Calculations on Mg$_6$Ir (Cmcm, orthorhombic) with r2SCAN meta-GGA yield a nearest-neighbour bond length d(Mg–Ir) of 2.68 Å.
Calculations on CaIn$_2$O$_4$ (Pnma, orthorhombic) with r2SCAN meta-GGA yield a nearest-neighbour bond length d(In–O) of 2.12 Å and a nearest-neighbour bond length d(Ca–O) of 2.43 Å.
Calculations on TiVMoMn (F-43m) with r2SCAN meta-GGA yield a nearest-neighbour bond length d(Ti–Mn) of 2.66 Å, a nearest-neighbour bond length d(Ti–Mo) of 2.66 Å and a nearest-neighbour bond length d(V–Mo) of 2.66 Å.
Calculations on Ca$_4$ZrTi$_3$Ge$_4$O$_{20}$ (P$\bar{1}$, triclinic) with r2SCAN meta-GGA yield a nearest-neighbour bond length d(Ge–O) of 1.74 Å, a nearest-neighbour bond length d(Ti–O) of 1.85 Å, a nearest-neighbour bond length d(Zr–O) of 2.03 Å and a nearest-neighbour bond length d(Ca–O) of 2.28 Å.